{"formula": "4L GaS (AbbA/BaaB/AccA/CaaC)", "case": "stacking written from the bottom layer up, anion sites capitalized", "xc": "r2SCAN+rVV10", "remark": "not checked against measurements", "ΔV (electrostatic potential averaged over atomic sites, layer 2 − layer 1, counted from the bottom) [mV]": 6.2, "areal density of electrons transferred upward from layer 1 to layer 2 [×10¹² cm⁻²]": -0.03, "ΔV (electrostatic potential averaged over atomic sites, layer 3 − layer 2, counted from the bottom) [mV]": -10.8, "areal density of electrons transferred upward from layer 2 to layer 3 [×10¹² cm⁻²]": 0.52, "ΔV (electrostatic potential averaged over atomic sites, layer 4 − layer 3, counted from the bottom) [mV]": -5.8, "areal density of electrons transferred upward from layer 3 to layer 4 [×10¹² cm⁻²]": 0.02}
{"formula": "few-layer WSe2 (N = 6) with AbA BcB CaC BcB CaC BcB stacking", "case": "stacking written from the bottom layer up, anion sites capitalized", "xc": "rev-vdW-DF2 with spin-orbit coupling", "remark": "not checked against measurements", "ΔV (electrostatic potential averaged over atomic sites, layer 2 − layer 1, counted from the bottom) [mV]": -42.5, "ΔV (electrostatic potential averaged over atomic sites, layer 3 − layer 2, counted from the bottom) [mV]": -50.9, "ΔV (electrostatic potential averaged over atomic sites, layer 4 − layer 3, counted from the bottom) [mV]": 49.3, "ΔV (electrostatic potential averaged over atomic sites, layer 5 − layer 4, counted from the bottom) [mV]": -49.5, "ΔV (electrostatic potential averaged over atomic sites, layer 6 − layer 5, counted from the bottom) [mV]": 40.4}
{"formula": "a 6-layer stack of BN in Ab Ca Bc Ca Ab Bc stacking", "case": "sites lettered from the bottom, anions in capitals", "xc": "DFT (LDA)", "remark": "not checked against measurements", "ΔV (electrostatic potential averaged over atomic sites, layer 2 − layer 1, counted from the bottom) [mV]": -131.3, "ΔV (electrostatic potential averaged over atomic sites, layer 3 − layer 2, counted from the bottom) [mV]": -142.7, "ΔV (electrostatic potential averaged over atomic sites, layer 4 − layer 3, counted from the bottom) [mV]": 142.7, "ΔV (electrostatic potential averaged over atomic sites, layer 5 − layer 4, counted from the bottom) [mV]": 147.6, "ΔV (electrostatic potential averaged over atomic sites, layer 6 − layer 5, counted from the bottom) [mV]": 131.3}
{"formula": "6-layer stack of WS2 in AbA BcB AbA BcB CaC BcB stacking", "case": "stacking written from the bottom layer up, anion sites capitalized", "xc": "DFT (LDA)", "remark": "not checked against measurements", "ΔV (electrostatic potential averaged over atomic sites, layer 2 − layer 1, counted from the bottom) [mV]": -66.0, "ΔV (electrostatic potential averaged over atomic sites, layer 3 − layer 2, counted from the bottom) [mV]": 76.8, "ΔV (electrostatic potential averaged over atomic sites, layer 4 − layer 3, counted from the bottom) [mV]": -77.9, "ΔV (electrostatic potential averaged over atomic sites, layer 5 − layer 4, counted from the bottom) [mV]": -77.4, "ΔV (electrostatic potential averaged over atomic sites, layer 6 − layer 5, counted from the bottom) [mV]": 65.9}
{"formula": "3-layer stack of α-In2Se3-type In2S3 (fourfold side down) in AbBcA BcCaB CaAbC stacking", "case": "stacking written from the bottom layer up, anion sites capitalized", "xc": "optB86b-vdW", "remark": "not checked against measurements; rough, as the gap is nearly or fully closed", "ΔV (electrostatic potential averaged over atomic sites, layer 2 − layer 1, counted from the bottom) [mV]": -761.5, "ΔV (electrostatic potential averaged over atomic sites, layer 3 − layer 2, counted from the bottom) [mV]": -738.4}